Q: What does r²SCAN give for CuInSn6 (R-3) (remark: doubtful: it relaxed to a cell whose proportions differ from the given one's by over 8%; without LO-TO splitting)?
A: The highest phonon wavenumber at q = 0 (without LO–TO splitting) is 189 cm⁻¹.

Q: What does GFN1-xTB (tight binding) give for Ge7Si (P-4m2, tetragonal) (-1% uniaxial strain along [100]) (remark: without LO-TO splitting)?
A: The highest phonon wavenumber at q = 0 (without LO–TO splitting) is 316 cm⁻¹.

Q: What does GGA-PBEsol give for Al2Au3Sr (P6/mmm, hexagonal) (remark: without LO-TO splitting)?
A: The highest phonon wavenumber at q = 0 (without LO–TO splitting) is 322 cm⁻¹.

Q: What does GGA-PBEsol give for Hg2NCl (P63/mmc, hexagonal) (remark: without LO-TO splitting)?
A: The highest phonon wavenumber at q = 0 (without LO–TO splitting) is 725 cm⁻¹.

Q: What does r²SCAN give for CoTiGe (P63mc, hexagonal) (remark: without LO-TO splitting)?
A: The highest phonon wavenumber at q = 0 (without LO–TO splitting) is 280 cm⁻¹.

Q: What does MACE-MPA-0 (machine-learned potential) give for Ga2InB2Sb5 (R3m, rhombohedral) (remark: without LO-TO splitting)?
A: The highest phonon wavenumber at q = 0 (without LO–TO splitting) is 472 cm⁻¹.

Q: What does HSE06+D3(BJ) give for C8H18N2O4 (C2/m) (at 4 GPa) (remark: without LO-TO splitting)?
A: The highest phonon wavenumber at q = 0 (without LO–TO splitting) is 3215 cm⁻¹.

Q: What does MACE-MPA-0 (machine-learned potential) give for ReUB3 (P63/mmc, hexagonal) (+2.4% uniaxial strain along [11-20]) (remark: without LO-TO splitting)?
A: The highest phonon wavenumber at q = 0 (without LO–TO splitting) is 843 cm⁻¹.

Task: estimate the PET-MAD-S 1.6 (machine-learned potential) result for Ba2IrRhNb2F2 (P-4m2) (remark: without LO-TO splitting).
Answer: highest phonon wavenumber at q = 0 (without LO–TO splitting) 210 cm⁻¹

Task: estimate the GGA-PBEsol result for AuSc2Mg2 (I4/mmm, tetragonal) (remark: without LO-TO splitting).
Answer: highest phonon wavenumber at q = 0 (without LO–TO splitting) 259 cm⁻¹

Q: What does SevenNet-l3i5 (machine-learned potential) give for Sc2SbO2 (I4/mmm, tetragonal) (remark: without LO-TO splitting)?
A: The highest phonon wavenumber at q = 0 (without LO–TO splitting) is 504 cm⁻¹.

Task: estimate the MACE-MPA-0 (machine-learned potential) result for YLa3Mg2O8 (Amm2, orthorhombic) (remark: without LO-TO splitting).
Answer: highest phonon wavenumber at q = 0 (without LO–TO splitting) 699 cm⁻¹

Q: What does SevenNet-0 (machine-learned potential) give for Re3Pt12Cu (P4/mmm) (remark: without LO-TO splitting)?
A: The highest phonon wavenumber at q = 0 (without LO–TO splitting) is 152 cm⁻¹.

Task: estimate the GAM result for TaTl2NaSe4 (I-42m, tetragonal) (remark: without LO-TO splitting).
Answer: highest phonon wavenumber at q = 0 (without LO–TO splitting) 255 cm⁻¹

Q: What does MACE-MPA-0 (machine-learned potential) give for TaAu3S3Te (R3m, rhombohedral) (remark: without LO-TO splitting)?
A: The highest phonon wavenumber at q = 0 (without LO–TO splitting) is 314 cm⁻¹.

Q: What does GGA-PBEsol give for Cd3SbCl3 (Pm, monoclinic) (remark: without LO-TO splitting)?
A: The highest phonon wavenumber at q = 0 (without LO–TO splitting) is 241 cm⁻¹.

Q: What does MACE-MPA-0 (machine-learned potential) give for GaNiF5 (Immm, orthorhombic) (remark: without LO-TO splitting)?
A: The highest phonon wavenumber at q = 0 (without LO–TO splitting) is 681 cm⁻¹.

Q: What does PET-OMat-S (machine-learned potential) give for Co15AgSn4 (P4/mmm) (remark: without LO-TO splitting)?
A: The highest phonon wavenumber at q = 0 (without LO–TO splitting) is 243 cm⁻¹.

Task: estimate the PET-MAD-S 1.6 (machine-learned potential) result for Hf2GeAs3 (P-4m2, tetragonal) (remark: without LO-TO splitting).
Answer: highest phonon wavenumber at q = 0 (without LO–TO splitting) 179 cm⁻¹

Task: estimate the GGA-PBEsol result for AuMgCaSi2 (I-4m2, tetragonal) (remark: without LO-TO splitting).
Answer: highest phonon wavenumber at q = 0 (without LO–TO splitting) 457 cm⁻¹

Q: What does GGA-PBEsol give for Fe2NpSi2 (I4/mmm, tetragonal) (+3% biaxial strain in the (001) plane) (remark: without LO-TO splitting)?
A: The highest phonon wavenumber at q = 0 (without LO–TO splitting) is 431 cm⁻¹.

Task: estimate the EAM (force field) result for PdPt7 (Fm-3m, cubic) (remark: without LO-TO splitting).
Answer: highest phonon wavenumber at q = 0 (without LO–TO splitting) 189 cm⁻¹

Q: What does HSE06+D3(BJ) give for C6F8O4 (P-1, triclinic) (at 6 GPa) (remark: without LO-TO splitting)?
A: The highest phonon wavenumber at q = 0 (without LO–TO splitting) is 1889 cm⁻¹.

Q: What does PET-MAD-S 1.6 (machine-learned potential) give for Ga2Ru3Nb3 (R3m, rhombohedral) (remark: without LO-TO splitting)?
A: The highest phonon wavenumber at q = 0 (without LO–TO splitting) is 237 cm⁻¹.